Simulation summary

Task: estimate the HSE06 hybrid DFT result for Sn incorporated on the Ge sublattice (SnGe) (site 2 of 2) in Co2Ge3O8 in C2/m (sublattice concentration 1/6).
Answer: calculated largest gap near EF 3.418 eV, calculated energy gap between occupied and unoccupied states 3.418 eV, total magnetization of the cell 12 Bohr magnetons and largest local spin magnetic moment μ_spin 2.729 Bohr magnetons